Formula & Symmetry & System & Method & Remark & Formation enthalpy [eV atom⁻¹] \\
\hline
NbV2Pb6 & C222 & - & PET-OMat-S (machine-learned potential) & - & 0.5 \\
Ru4RhNi & P3m1, No. 156 & - & r2SCAN+rVV10 & - & 0.1 \\
CuIn2S4 & P6_3mc, No. 186 & - & rev-vdW-DF2 & - & -0.5 \\
ZrCo6Pb4Si2 & P-6m2, No. 187 & - & PET-OMat-S (machine-learned potential) & - & 0.2 \\
LaGe & P6_3/mmc, No. 194 & started as wurtzite & r2SCAN meta-GGA & - & -0.4 \\
CdMg5S5Se & P3m1, No. 156 & - & HSE06 hybrid DFT & - & -1.4 \\
ordered In0.6Ga0.4As & C2, No. 5 & - & PBEsol+D3(BJ) & doubtful: it includes the strain energy of another functional's geometry & -0.2 \\
Y2Pt & Pnma, No. 62 & - & SG4 & doubtful: it includes the strain energy of another functional's geometry & -0.9 \\
Zn2HfPbO6 & R3, No. 146 & - & r2SCAN meta-GGA & - & -2.1 \\
Mn3CdGe2 & P6/mmm, No. 191 & - & DFT (PBEsol) & - & 0.1 \\
K3OsS4 & I4/mmm, No. 139 & - & DFT (PBEsol) & - & -0.5 \\
BeZnSnGeP4 & Ama2 & - & vdW-DF2 & doubtful: it includes the strain energy of another functional's geometry & -0.2 \\
TiS2Br2 & C2/m, No. 12 & - & r2SCAN+D3(BJ) & - & -1.3 \\
KInPo & P21/m & - & vdW-DF & doubtful: it includes the strain energy of another functional's geometry & -0.7 \\
CoMnF6 & R-3, No. 148 & - & DFT (PBEsol) & - & -2.1 \\
Sc2RuPt & Fm-3m, No. 225 & - & DFT-LDA & doubtful: it includes the strain energy of another functional's geometry & -0.9 \\
Au6InSn2 & C2/m, No. 12 & - & DFT (PBEsol) & - & -0.1 \\
Mg5MnPt6 & Immm, No. 71 & - & r2SCAN meta-GGA & not the ground state & -0.9 \\
RuCo3Ag & R3m & - & r2SCAN meta-GGA & - & 0.3 \\
Fe2S3N & C2/m, No. 12 & C2/m order with 50% unlike pairs & BEEF-vdW & doubtful: it includes the strain energy of another functional's geometry & -0.1 \\
ordered Sn3.5Ge2.5Pb & Cm, No. 8 & - & DFT (PBEsol) & - & 0.1 \\
La6LuSe8 & Fm-3m, No. 225 & - & DFT (PBEsol) & - & -2.0 \\
Sc2MnCuAl4 & Amm2, No. 38 & - & DFT (PBEsol) & - & -0.4 \\
Ta3Nb2C5 & Immm & - & PET-OMat-S (machine-learned potential) & - & -0.6 \\